DFT results

formula & symmetry & case & method & remark & result \\
\hline
La3Sn5 & Cmcm, No. 63 & geometry optimized at the r²SCAN level, axis convention b < a < c & LAK & - & product ρλ of resistivity and mean free path (constant mean free path, along a) 29.9 ×10⁻¹⁶ Ω m²; product ρλ of resistivity and mean free path (constant mean free path, along b) 32.4 ×10⁻¹⁶ Ω m²; product ρλ of resistivity and mean free path (constant mean free path, along c) 21.8 ×10⁻¹⁶ Ω m²; product ρλ of resistivity and mean free path (constant mean free path, from the conductivity's mean over directions) 27.2 ×10⁻¹⁶ Ω m² \\
a Ga vacancy near the interface of amorphous Al2O3 on amorphous InGaZnO4 & - & 0.4 Å into the amorphous InGaZnO4 from interface 1 & TASK & one site in one model; the glass itself may hold the carrier; includes a wider rearrangement of the stack; the same calculation in HSE06 missed its lab check & transition level above valence band of amorphous InGaZnO4 (-1/-3) 0.64 eV \\
bare Cu(111) & - & tricarbonyl(trimethylenemethane)ruthenium adsorbed on a full inhibitor layer of 1-hexyne (bound by BuCCH → C6H9* + ½ H2; 6.1 per nm²), less one molecule per cell,, 1.48 nm² cell & transition-state theory on optB88-vdW//r2SCAN+rVV10 & not checked against measurements; with estimated vibrations & log10 of the rate constant of molecular desorption in s⁻¹ (150 °C) 11.1; log10 of the rate constant of molecular desorption in s⁻¹ (250 °C) 12.4 \\
ZrO2:Y (Pca2₁, 6.25% cation-site substitution, 1.56% of O sites vacant for charge balance) & - & ε = -1% (biaxial), (001) film, Zr30Y2O63 SQS supercell, uniform P reversal, spacer and polar layers trading places & r2SCAN & not checked against measurements & switching barrier 34.9 meV per formula unit; energy of the reversed state relative to the start, with the dopants left in place 19.0 meV per formula unit; spontaneous polarization (half the charge switched along c) 48.8 μC/cm² \\